Computed values

formula, system, method, remark, result
BaTiO3 perovskite, "biaxially strained (001) film, ε = -2%, space group P4mm", r2SCAN+rVV10, not checked against measurements, "strain energy referenced to the fully relaxed, stress-free cell 20.7 meV per formula unit; average in-plane stress σ_avg (> 0 for tension) -3.3 GPa"
rutile TiO2, "(001) film at -2% biaxial strain, space group P42/mnm", GGA-PBEsol, not checked against measurements, "strain energy referenced to the fully relaxed, stress-free cell 28.7 meV per formula unit; average in-plane stress σ_avg (> 0 for tension) -7.7 GPa"
SrZrO3 perovskite, "biaxially strained (110) film, ε = 0%, space group P-1", GGA-PBEsol, not checked against measurements, "strain energy referenced to the fully relaxed, stress-free cell 0.8 meV per formula unit; average in-plane stress σ_avg (> 0 for tension) -0.1 GPa"
Ruddlesden-Popper Ca2TiO4, "(001) film at 0% biaxial strain, space group Pbca", LDA, not checked against measurements, "strain energy referenced to the fully relaxed, stress-free cell 0.1 meV per formula unit; average in-plane stress σ_avg (> 0 for tension) 0.0 GPa"
SrTiO3 perovskite, "(110) film at -1% biaxial strain, space group Imm2", r2SCAN+rVV10, not checked against measurements, "strain energy referenced to the fully relaxed, stress-free cell 11.4 meV per formula unit; average in-plane stress σ_avg (> 0 for tension) -3.5 GPa"
SrSnO3 perovskite, "(001) thin film at a biaxial misfit strain of +2%, Pnma symmetry", LDA, not checked against measurements, "strain energy referenced to the fully relaxed, stress-free cell 44.1 meV per formula unit; average in-plane stress σ_avg (> 0 for tension) 5.6 GPa"
rutile TiO2, "(001) film, 50% of the mismatch with RuO2 accommodated elastically, space group P42/mnm", r2SCAN+rVV10, not checked against measurements, "strain energy referenced to the fully relaxed, stress-free cell 12.6 meV per formula unit; average in-plane stress σ_avg (> 0 for tension) -5.3 GPa; applied biaxial strain (positive for tension) -1.29 %"
Al-doped rutile TiO2 with 2 Al replacing Ti and 1 O vacancy per 8 formula units, "epitaxial (110) film at a biaxial strain of +2%, most stable of the arrangements tested, Cm phase", r2SCAN+rVV10, not checked against measurements, "strain energy referenced to the fully relaxed, stress-free cell 37.6 meV per formula unit; average in-plane stress σ_avg (> 0 for tension) 9.1 GPa"
Sc-doped rutile TiO2 with 2 Sc replacing Ti and 1 O vacancy per 8 formula units, "most stable of the arrangements considered, (110) epilayer, 0% equibiaxial strain, symmetry Imm2", LDA, not checked against measurements; for one orientation of the dopants, "strain energy referenced to the fully relaxed, stress-free cell 0.0 meV per formula unit; average in-plane stress σ_avg (> 0 for tension) 0.0 GPa"
rutile TiO2, "(101) film clamped to the lattice of SnO2, space group Pc", r2SCAN+rVV10, not checked against measurements, "strain energy referenced to the fully relaxed, stress-free cell 116.2 meV per formula unit; average in-plane stress σ_avg (> 0 for tension) 11.3 GPa; strain applied to the film plane via the basal-plane lattice parameter (tension positive) 3.56 %; in-plane epitaxial strain applied through c (positive for tension) 8.48 %"